Relaxed structures from a DFT study of the step Si-H* + Hf(NEtMe)4 → Si-Hf(NEtMe)3* + HNEtMe on Si0.5Ge0.5(100)-(2×1), with one H on each dimer atom

They can include metastable forms, forms that only their symmetry keeps from distorting, and reference structures, such as a clean host or a free molecule. Many lattices were held, and may come from another functional. Learned potentials proposed many of the starting structures, and made any amorphous part.

A slab (9 C, 28 Ge, 47 H, 1 Hf, 3 N and 28 Si atoms), relaxed in r2SCAN+rVV10 with the first 32 atoms held:
116
Lattice="11.0667 0 0 0 11.0667 0 0 0 25" pbc="T T F"
H 3.598 0.842 4.765
H 9.121 0.841 4.756
H 4.704 1.916 4.771
H 10.257 1.954 4.786
H 0.807 3.582 4.787
H 6.372 3.599 4.767
H 1.93 4.685 4.779
H 7.483 4.721 4.796
H 9.133 6.326 4.794
H 3.584 6.371 4.75
H 4.724 7.488 4.786
H 10.237 7.505 4.794
H 0.831 9.102 4.799
H 6.342 9.119 4.792
H 1.928 10.234 4.767
H 7.467 10.225 4.768
Ge 2.767 0 5.709
Ge 8.3 0 5.709
Si 0 2.767 5.709
Ge 5.533 2.767 5.709
Ge 2.767 5.533 5.709
Si 8.3 5.533 5.709
Si 0 8.3 5.709
Si 5.533 8.3 5.709
Si 1.383 1.383 7.093
Ge 6.917 1.383 7.093
Si 4.15 4.15 7.093
Ge 9.683 4.15 7.093
Si 1.383 6.917 7.093
Si 6.917 6.917 7.093
Ge 4.15 9.683 7.093
Ge 9.683 9.683 7.093
Si 2.72 2.81 8.422
Si 8.258 8.298 8.437
Ge 11.063 0.048 8.519
Ge 8.333 2.74 8.545
Si 0.056 5.511 8.454
Ge 5.536 5.531 8.483
Ge 2.753 8.277 8.498
Si 5.55 11.048 8.467
Ge 4.114 1.388 9.736
Ge 9.666 6.895 9.738
Si 6.941 4.163 9.83
Si 1.395 9.701 9.816
Si 1.368 4.125 9.89
Ge 6.91 9.665 9.919
Si 9.719 1.407 9.997
Ge 4.159 6.917 9.986
Ge 5.528 2.776 11.128
Si 8.297 5.536 11.125
Ge 11.048 8.319 11.121
Si 2.77 11.055 11.109
Si 0.039 2.776 11.35
Ge 2.714 5.494 11.384
Si 5.548 8.305 11.395
Ge 8.344 11.053 11.392
Si 1.456 1.284 12.574
Si 7.007 6.843 12.59
Si 4.087 9.77 12.582
Ge 6.825 1.427 12.689
Ge 4.215 4.079 12.72
Ge 9.67 4.273 12.654
Ge 1.232 6.953 12.703
Si 9.773 9.595 12.675
Si 6.081 5.084 13.846
Ge 2.259 8.86 13.842
Si 0.514 10.576 13.805
Si 4.993 0.44 13.869
Ge 3.256 2.158 13.905
Ge 7.774 3.328 13.889
Ge 8.827 7.747 13.885
Si 10.568 6.003 14.087
H 0.205 10.944 15.218
H 5.338 0.024 15.263
H 5.807 5.488 15.258
H 3.531 6.35 15.35
H 8.296 8.181 15.269
H 2.642 8.594 15.316
H 2.821 2.481 15.351
H 8.079 3.022 15.373
H 2.415 4.989 15.464
H 10.315 1.988 15.797
C 3.016 5.695 16.068
H 3.774 5.087 16.583
Hf 0.303 5.759 16.736
C 10.032 1.886 16.848
H 0.002 8.456 16.81
H 9.018 1.479 16.892
N 2.166 6.45 16.969
H 9.348 3.905 17.112
H 3.554 7.997 17.225
H 9.376 8.77 17.165
H 10.704 1.16 17.312
N 0.344 3.879 17.444
H 7.498 6.055 17.427
H 1.636 2.191 17.48
C 10.108 3.233 17.55
C 10.281 8.296 17.565
N 10.107 6.874 17.829
C 2.867 7.382 17.829
H 7.464 7.745 17.939
C 1.426 3.117 18.033
H 2.341 3.713 18.041
C 7.662 6.724 18.277
H 2.131 8.067 18.265
H 4.408 6.021 18.546
H 10.588 8.839 18.472
H 9.835 3.11 18.613
C 9.083 6.57 18.812
C 3.648 6.698 18.946
H 1.193 2.839 19.073
H 6.932 6.483 19.055
H 9.23 5.54 19.154
H 2.975 6.119 19.585
H 4.162 7.439 19.565
H 9.218 7.215 19.695

A slab (9 C, 28 Ge, 47 H, 1 Hf, 3 N and 28 Si atoms), relaxed in rev-vdW-DF2 with the first 32 atoms held:
116
Lattice="11.0667 0 0 0 11.0667 0 0 0 25" pbc="T T F"
H 3.598 0.842 4.765
H 9.121 0.841 4.756
H 4.704 1.916 4.771
H 10.257 1.954 4.786
H 0.807 3.582 4.787
H 6.372 3.599 4.767
H 1.93 4.685 4.779
H 7.483 4.721 4.796
H 9.133 6.326 4.794
H 3.584 6.371 4.75
H 4.724 7.488 4.786
H 10.237 7.505 4.794
H 0.831 9.102 4.799
H 6.342 9.119 4.792
H 1.928 10.234 4.767
H 7.467 10.225 4.768
Ge 2.767 0 5.709
Ge 8.3 0 5.709
Si 0 2.767 5.709
Ge 5.533 2.767 5.709
Ge 2.767 5.533 5.709
Si 8.3 5.533 5.709
Si 0 8.3 5.709
Si 5.533 8.3 5.709
Si 1.383 1.383 7.093
Ge 6.917 1.383 7.093
Si 4.15 4.15 7.093
Ge 9.683 4.15 7.093
Si 1.383 6.917 7.093
Si 6.917 6.917 7.093
Ge 4.15 9.683 7.093
Ge 9.683 9.683 7.093
Si 2.717 2.814 8.433
Si 0.064 5.511 8.473
Ge 5.542 5.525 8.507
Ge 2.747 8.275 8.53
Si 8.255 8.291 8.453
Si 5.549 11.048 8.49
Ge 0.003 0.051 8.554
Ge 8.335 2.738 8.585
Ge 4.109 1.391 9.775
Ge 9.668 6.893 9.781
Si 1.366 4.118 9.917
Si 6.946 4.166 9.891
Si 1.401 9.704 9.878
Ge 4.162 6.913 10.04
Ge 6.909 9.66 9.956
Si 9.728 1.409 10.055
Ge 5.529 2.775 11.208
Si 8.298 5.54 11.197
Ge 11.048 8.322 11.203
Si 2.775 11.057 11.182
Si 0.053 2.777 11.406
Ge 2.699 5.483 11.45
Si 5.551 8.306 11.462
Ge 8.352 11.045 11.459
Si 1.459 1.287 12.654
Ge 9.687 4.278 12.74
Si 7.007 6.849 12.668
Si 4.095 9.771 12.659
Ge 6.83 1.412 12.794
Ge 4.209 4.082 12.829
Ge 1.224 6.941 12.819
Si 9.771 9.596 12.779
Si 0.508 10.595 13.906
Si 4.992 0.419 13.985
Ge 3.249 2.146 14.027
Ge 7.785 3.329 14.008
Si 6.085 5.104 13.956
Ge 8.811 7.753 13.997
Ge 2.273 8.869 13.956
Si 10.558 5.997 14.233
H 0.195 10.989 15.325
H 5.813 5.533 15.375
H 8.247 8.206 15.379
H 2.688 8.625 15.448
H 5.341 11.042 15.383
H 2.788 2.458 15.483
H 8.102 3.025 15.513
H 3.546 6.352 15.542
H 2.431 4.97 15.645
H 10.252 1.903 16.075
C 3.016 5.692 16.259
H 3.774 5.095 16.803
Hf 0.265 5.756 16.897
H 11.032 8.486 16.922
C 9.967 1.85 17.138
N 2.135 6.452 17.135
H 8.941 1.452 17.2
H 9.279 3.886 17.318
H 9.325 8.8 17.276
H 3.526 8.01 17.406
H 10.637 1.132 17.637
N 0.287 3.879 17.648
H 7.44 6.088 17.597
H 1.596 2.192 17.735
C 10.24 8.331 17.684
C 10.049 3.231 17.785
N 10.07 6.908 17.969
C 2.809 7.407 18.002
H 7.41 7.792 18.11
C 1.378 3.14 18.263
H 2.297 3.745 18.256
C 7.617 6.765 18.449
H 2.055 8.112 18.396
H 10.545 8.892 18.592
H 4.317 6.046 18.82
H 9.778 3.151 18.862
C 9.051 6.613 18.968
H 6.894 6.522 19.245
C 3.543 6.746 19.172
H 1.143 2.89 19.319
H 9.201 5.579 19.323
H 2.835 6.188 19.806
H 4.042 7.508 19.793
H 9.198 7.272 19.851

A slab (9 C, 28 Ge, 47 H, 1 Hf, 3 N and 28 Si atoms), relaxed in PBEsol with the first 32 atoms held:
116
Lattice="11.0667 0 0 0 11.0667 0 0 0 25" pbc="T T F"
H 3.598 0.842 4.765
H 9.121 0.841 4.756
H 4.704 1.916 4.771
H 10.257 1.954 4.786
H 0.807 3.582 4.787
H 6.372 3.599 4.767
H 1.93 4.685 4.779
H 7.483 4.721 4.796
H 9.133 6.326 4.794
H 3.584 6.371 4.75
H 4.724 7.488 4.786
H 10.237 7.505 4.794
H 0.831 9.102 4.799
H 6.342 9.119 4.792
H 1.928 10.234 4.767
H 7.467 10.225 4.768
Ge 2.767 0 5.709
Ge 8.3 0 5.709
Si 0 2.767 5.709
Ge 5.533 2.767 5.709
Ge 2.767 5.533 5.709
Si 8.3 5.533 5.709
Si 0 8.3 5.709
Si 5.533 8.3 5.709
Si 1.383 1.383 7.093
Ge 6.917 1.383 7.093
Si 4.15 4.15 7.093
Ge 9.683 4.15 7.093
Si 1.383 6.917 7.093
Si 6.917 6.917 7.093
Ge 4.15 9.683 7.093
Ge 9.683 9.683 7.093
Si 2.716 2.814 8.42
Si 8.256 8.298 8.438
Ge 11.065 0.05 8.529
Si 0.058 5.51 8.455
Ge 5.537 5.531 8.489
Ge 2.752 8.276 8.506
Si 5.551 11.046 8.47
Ge 8.336 2.737 8.556
Ge 4.11 1.388 9.736
Ge 9.665 6.893 9.744
Si 6.945 4.166 9.843
Si 1.396 9.702 9.833
Si 1.364 4.123 9.89
Ge 6.91 9.665 9.926
Si 9.723 1.407 10.014
Ge 4.159 6.916 10.001
Ge 5.529 2.773 11.139
Si 8.297 5.54 11.144
Ge 11.049 8.316 11.141
Si 2.774 11.056 11.124
Si 0.041 2.781 11.36
Ge 2.701 5.492 11.395
Si 5.55 8.307 11.409
Ge 8.348 11.048 11.41
Si 1.458 1.288 12.581
Si 7.006 6.846 12.607
Si 4.09 9.772 12.595
Ge 6.825 1.425 12.71
Ge 4.211 4.078 12.73
Ge 9.676 4.282 12.672
Ge 1.223 6.945 12.739
Si 9.774 9.589 12.699
Si 0.517 10.584 13.814
Si 4.983 0.444 13.885
Ge 3.253 2.158 13.918
Ge 7.776 3.334 13.91
Si 6.075 5.086 13.86
Ge 8.827 7.741 13.906
Ge 2.261 8.865 13.859
Si 10.561 6.002 14.14
H 0.202 10.981 15.235
H 5.326 0.025 15.292
H 5.77 5.494 15.282
H 8.296 8.185 15.297
H 2.658 8.594 15.347
H 2.815 2.482 15.372
H 8.108 3.02 15.404
H 3.486 6.381 15.53
H 2.396 4.98 15.646
H 10.198 1.898 15.989
C 2.953 5.731 16.257
H 3.713 5.159 16.829
Hf 0.205 5.748 16.821
H 10.932 8.388 16.846
H 8.894 1.477 17.134
C 9.924 1.864 17.056
N 2.044 6.486 17.094
H 9.263 3.907 17.213
H 9.231 8.704 17.22
H 3.296 8.158 17.303
N 0.265 3.874 17.548
H 10.592 1.144 17.558
H 1.548 2.174 17.614
C 10.151 8.239 17.626
C 10.028 3.244 17.685
H 7.297 6.232 17.708
N 9.992 6.828 17.927
C 2.667 7.488 17.932
C 1.346 3.125 18.146
H 2.275 3.719 18.131
H 7.432 7.889 18.349
H 1.87 8.121 18.363
H 10.471 8.816 18.521
C 7.59 6.825 18.591
H 4.352 6.303 18.668
H 9.752 3.177 18.764
C 9.037 6.541 18.976
C 3.514 6.905 19.058
H 1.121 2.873 19.205
H 9.141 5.476 19.256
H 6.911 6.57 19.423
H 2.903 6.262 19.713
H 3.949 7.713 19.671
H 9.298 7.129 19.884
